First-principles data

N in an interstitial site at the RuAl(110)–Ti(0001) coincidence boundary, one solute atom per 1.26 nm², matched at 10:18 surface cells, rotated by 5.3°, Ti strained by -2.2% and -4.2%
functional: r2SCAN
remark: not checked against measurements; an idealized interface, with no sites tried inside the Ti; the conductor would break within itself first
free-surface segregation energy from an interstitial site in bulk RuAl (negative if bound) (solute on the Ti fracture surface): -3.31 eV

interstitial C at the metastable form of the coincidence interface of RuAl(110) with O-terminated α-quartz SiO2(0001), one solute atom per 1.26 nm², matched at 10:6 surface cells, rotated by 0°, SiO2 strained by 1.1% and -1%
functional: r2SCAN
remark: not checked against measurements; an idealized interface, with no sites tried inside the SiO2; the partner has distorted; the clean interface may be only metastable; the host has moments that may be an artifact; the interface was relaxed in a higher electronic state; the conductor would break within itself first; the fracture surfaces are metastable; the bare oxygen-rich face may have a lower form
free-surface segregation energy from an interstitial site in bulk RuAl (negative if bound), solute on the RuAl fracture surface: -1.31 eV

interstitial B segregated to the RuAl(110)/TiN(111) interface with Ti termination of the TiN, one solute atom per 1.64 nm², matched at 13:21 surface cells, rotated by 11.3°, TiN strained by 1.7% and -1.2%
functional: r2SCAN
remark: not checked against measurements; an idealized interface, with no sites tried inside the TiN; the conductor would break within itself first
free-surface segregation energy from an interstitial site in bulk RuAl (negative if bound), solute on the RuAl fracture surface: -1.12 eV